Computed values

| formula | symmetry | system | experiment | functional | remark | calculated bandgap [eV] |
|---|---|---|---|---|---|---|
| AgZn3 | I4/mmm | on the lattice of PdZn3 | unstrained Ag0.25Zn0.75 (alloy, P63/mmc): band gap = 0 eV (a metal, no gap) | optB86b-vdW | - | 0.00 |
| NbSi3C3Sn | Pm | - | - | hybrid DFT (HSE06) | - | 0.00 |
| ZrTi2B6 | R-3m | lattice fixed to that of Ti2GaB6 | - | vdW-DF-cx | - | 0.00 |
| LaHS2 | P21/m | -3% [100] uniaxial strain | - | LMBJ | - | 3.09 |
| BaRhO6I | P312 | - | - | DD-RSH-CAM | - | 4.93 |
| Cu2In2Te3S | C2 | - | - | DFT-PBEsol | doubtful: the gap is so narrow that the bands may be crossed or inverted | 0.09 |
| ZnHfN2 | I-42d | biaxially strained by +2.4% in the (001) plane, cell otherwise fixed | - | GW (G0W0@HSE06) | - | 3.43 |
| K3AuO | Pm-3m | - | - | DFT (LDA) | - | 0.35 |
| Au2ZnSnS3Se | P1 | - | - | AM05 | - | 0.77 |
| Ca2ScTaO6 | I4/m | - | - | hybrid DFT (HSE06) | - | 5.26 |
| AgCu5 | R32 | - | - | hybrid DFT (HSE06) | - | 0.00 |
| MoPt2Se4Te2 | P-3m1 | - | - | HISS | - | 0.00 |
| Cr2Se3 | R-3c | - | - | hybrid DFT (HSE06) | - | 0.50 |
| K2PdS3 | C2/m | - | - | evGW0@r2SCAN | - | 1.75 |
| LaZrZn2Sb2 | P-3m1 | - | - | DFT-PBEsol | - | 0.00 |
| BaSrO2 | P4/mmm | - | - | MN12-SX | - | 3.37 |